r2SCAN on HSE06 geometries run on α-Al2O3 in R-3c, Cu on Al's site, charge -1, spin 1/2, about C1 symmetry, nucleus: O with 4 Al at 1.84 to 2.01 Å, 4.18 Å from the atom with the most spin finished: ¹⁷O C_Q = 2.22 MHz, N↑ − N↓ in the atom's Voronoi cell = 0.005 electrons
r2SCAN on HSE06 geometries run on monoclinic Ga2O3, W_Ga, charge +2, spin 1/2, on the Ga site with 6 O at a mean 2.00 Å, about Cs symmetry, nucleus: O with 3 Ga at 1.91 to 2.12 Å and 1 W at 2.07 Å, 2.07 Å from the atom with the most spin, mean of 2 alike finished: ¹⁷O C_Q = -2.09 MHz, N↑ − N↓ in the atom's Voronoi cell = 0.038 electrons